First-principles data

Q: What does r2SCAN give for hexagonal ZrHfC2 in P-6m2?
A: The formation energy per atom is -0.9 eV per atom.

Q: What does PBEsol give for trigonal Hf2VCN2 in P3m1?
A: The formation energy per atom is -1.4 eV per atom.

Task: estimate the LDA result for wurtzite SiGe in P63mc.
Answer: formation energy per atom 0.0 eV per atom

Q: What does PET-OMAD-S (machine-learned potential) give for Heusler YPd2Pb?
A: The formation energy per atom is -0.7 eV per atom.

Q: What does PBEsol give for cubic ScAgSn in F-43m?
A: The formation energy per atom is -0.5 eV per atom.

Q: What does PET-MAD-S 1.6 (machine-learned potential) give for cubic Ca3AsCl3 in Pm-3m?
A: The formation energy per atom is -2.3 eV per atom.

Task: estimate the MACE-MPA-0 (machine-learned potential) result for anatase TiO2 in I41/amd.
Answer: formation energy per atom -3.2 eV per atom
Experimentally, it has a formation enthalpy of -939.7 kJ/mol (anatase, 298 K).

Q: What does BLYP give for trigonal Pd2AuSbSn in P3m1?
A: The formation energy per atom is -0.2 eV per atom.

Task: estimate the rVV10 result for cubic RuPtAgAl in F-43m.
Answer: formation energy per atom -0.1 eV per atom

Q: What does PBE+SOC give for trigonal WMoGeSi in P3m1?
A: The formation energy per atom is 0.0 eV per atom.

Task: estimate the r2SCAN result for cubic Ru4Ti3Al in Im-3m.
Answer: formation energy per atom -0.9 eV per atom

Task: estimate the LDA result for MgCuO2 in R3m.
Answer: formation energy per atom -1.8 eV per atom